DFT results

- B2 TiRu (Pm-3m), (110) surface, 13.1 Å film: DFT-PBE surface energy 2.52 J/m²